DFT results

According to r2SCAN+rVV10, vacancy-compensated Sr-doped Pca2₁ HfO₂, Sr on 3.12% of cation sites and vacancies on 1.56% of O sites (uniform cation-plane-crossing switching path through Pbcm (oxygen crosses), (001) film, ε_biax = +2%, one quasirandom Hf₃₁SrO₆₃ cell) has a V‡ per cation site of 33.21 Å³ and a theoretical electronic band gap (at the transition state) of 3.5 eV.

According to r2SCAN+rVV10, strontium and tantalum co-doped ZrO₂, antipolar orthorhombic phase (Pbca), at 3.12% and 6.25% of cation sites, respectively (fully relaxed, single Zr₂₉Ta₂SrO₆₄ SQS) has a cell volume normalized per cation site of 33.75 Å³.